Within a collision-limit estimate on PBE0-D3(BJ) with Lindemann falloff, the gas-phase reaction CH3OH → CH2OH + H (remark: not checked against measurements) is found to have a decadic logarithm of the maximum rate coefficient in s⁻¹ at 300 °C in 100 Pa of N2 of -20.3.
A C–H defect pair (C_O–H_i) in m-zirconium oxide (charge +1, on the O site with 3 Zr at 2.05 to 2.16 Å, atom: O with 1 C at 1.50 Å and 3 Zr at 2.18 to 2.23 Å, 1.5 Å from the defect) was studied in PBEsol ΔSCF on r2SCAN geometries (remark: such values missed their lab check), where its O 1s BE shift referenced to the same crystallographic site in the pristine host equals 1.89 eV and its O 1s binding energy minus its site-averaged value in the defect-free lattice equals 1.67 eV.
Al,Ce-codoped polar orthorhombic (Pca2_1) Hf0.5Zr0.5O2 with Al on 6.25% and Ce on 3.12% of the cation sites and compensating vacancies on 1.56% of the O sites (stress-free, Zr15Hf14Al2CeO63 SQS supercell, one configuration) was studied in r²SCAN, where its one third of the trace of the static dielectric tensor at fixed strain equals 24.9, its static dielectric constant along the long a axis at fixed strain equals 20.8, its strain-clamped static dielectric constant ε_bb equals 26.7 and its clamped static relative permittivity along the polar axis c equals 27.4.
Within RPBE + transition-state theory with a kT/h prefactor, a Si dangling bond (backed by one Ge, one O and one Si) near the interface of HfO2/SiO2 on Si0.5Ge0.5(001) strained to Si (0.7 Å into the Si0.5Ge0.5 from interface 1, the upper (001) face of Si0.5Ge0.5 against SiO2, total charge 0, reaction: Si• + H2 → Si-H + H) (remark: one path at one site in one model; the released atom ends up bonded, not free; the same calculation in HSE06 missed its lab check) is found to have an order of magnitude, log10(k/s⁻¹), of the forward rate with zero-point vibrational energy correction at 125 °C of 3.8 and an order of magnitude, log10(k/s⁻¹), of the forward rate with zero-point vibrational energy correction at 400 °C of 7.8.
Within transition-state theory on ωB97M-V//r2SCAN+rVV10 with a CCSD(T) cluster correction, the etch step (*O)3Si(OH) + HI(g) → (*O)3SiI + H2O(g) (HI replacing OH) on amorphous SiO2 surface with an OH density of 4.1 nm⁻² (at one SiO₄ unit with initial-state Si–O distances of 1.59, 1.61, 1.64 and 1.65 Å, lateral cell area 1.45 nm²) (remark: r2SCAN+rVV10 missed its lab check on barriers; a lower path may exist; one patch of a glass that a learned potential made; one site of one small amorphous model; the surface is metastable, as it has a lower form) is found to have a base-10 logarithm of the forward rate per unoccupied site in s⁻¹, from the gas at 1 Torr, 25 °C of -23.4, a base-10 logarithm of the forward rate per unoccupied site in s⁻¹, from the gas at 1 Torr, 250 °C of -12.2, a base-10 logarithm of the forward rate per unoccupied site in s⁻¹, from the gas at 1 Torr, 600 °C of -6.2, a log10 of the rate constant (s⁻¹) from the adsorbed state at 25 °C of -17.1, a log10 of the rate constant (s⁻¹) from the adsorbed state at 250 °C of -4.2 and a log10 of the rate constant (s⁻¹) from the adsorbed state at 600 °C of 2.7.
Within r2SCAN+rVV10//rev-vdW-DF2, Cl adatom overlayer on Al/Ir-terminated IrAl(110) (periodic surface cell of 1.02 square nanometres) (remark: not checked against measurements) is found to have an average formation energy per adsorbed species at 1.0 per square nanometre, relative to Cl2 in the gas phase of -2.07 eV, an average formation energy per adsorbed species at 2.9 per square nanometre, relative to Cl2 in the gas phase of -2.14 eV, an average formation energy per adsorbed species at 4.9 per square nanometre, relative to Cl2 in the gas phase of -2.15 eV, an average formation energy per adsorbed species at 5.9 per square nanometre, relative to Cl2 in the gas phase of -2.16 eV, an average formation energy per adsorbed species at 6.8 per square nanometre, relative to Cl2 in the gas phase of -2.12 eV and an average formation energy per adsorbed species at 7.8 per square nanometre, relative to Cl2 in the gas phase of -2.07 eV.
Within r2SCAN-D4//ωB97X-D3(BJ), gaseous SO2H2 (name: dihydridodioxosulfur) (remark: not checked against measurements; the ion is at best metastable) is found to have an adiabatic IP of 11.53 eV and a first VDE of the corresponding monoanion of 1.67 eV.
An O atom (bonded to 3 In and 1 Zn; to 3 In and 2 Zn without the defect; 3.23 Å from the defect) at an O vacancy holding two H (charge +2; as one H on metal and a hydroxyl; the missing O was bonded to 1 In and 3 Zn; nearest metals Zn at 1.9 Å, Zn at 2.0 Å, Zn at 2.4 Å, In at 2.6 Å and Ga at 3.1 Å) in amorphous In-Ga-Zn oxide (In:Ga:Zn = 1:1:4) was studied in r²SCAN (remark: not checked against measurements; a learned potential made the glass; without the cell's charged background, about 0.2 eV higher per unit of positive charge; with the core hole its sign may differ), where its O 1s BE shift (initial state only) vs. mean O BE of the defect-free film equals -0.06 eV and its defect-induced initial-state shift in the O 1s binding energy of the same atom equals 0.27 eV.
Within B2GP-PLYP-D3(BJ)//ωB97X-D3(BJ), gaseous Se(vinyl)2 (name: divinylselenium) (remark: not checked against measurements; the ion is at best metastable) is found to have an adiabatic electron affinity of -0.71 eV and a first VDE of the corresponding monoanion of 0.94 eV.
the complexation equilibrium [Ru(H2O)6]²⁺ + C6H4N3⁻ ⇌ [Ru(C6H4N3)(H2O)5]⁺ + H2O in water (ligand, in any protonation state: benzotriazole) was studied in LC-ωPBE-D3(BJ)/SMD//B3LYP-D4 with no outer waters (remark: the same calculation in ωB97M-V/SMD missed its lab check; the method's mean absolute error on like measurements is 8.8 log units), where its log K for binding at 25 °C equals 17.2.
Within detailed balance with unit sticking on RPBE//rev-vdW-DF2, surface-bound CH2CCH2 on IrSi (011) in the b < a < c axis setting, Si-terminated (remark: the same calculation in rev-vdW-DF2 missed its lab check on binding energies) is found to have a log10 k_des (s⁻¹) at 200 °C of 9.3, a log10 k_des (s⁻¹) at 300 °C of 10.8 and a log10 k_des (s⁻¹) at 400 °C of 11.9.
Within HSE06 on r2SCAN geometries, an O atom (bonded to 2 In and 1 Ga; 3.68 Å from the defect) at an O vacancy (charge +2; the missing O was bonded to 1 In, 1 Ga and 1 Zn; nearest metals In at 2.6 Å, Zn at 2.9 Å and Zn at 3.4 Å) in reduced-density amorphous InGaZnO4 (ρ = 5.24 g cm⁻³) (remark: such values missed their lab check; a learned potential made the glass; includes a lasting rearrangement of the glass) is found to have a ¹⁷O quadrupolar coupling constant C_Q of 4.93 MHz.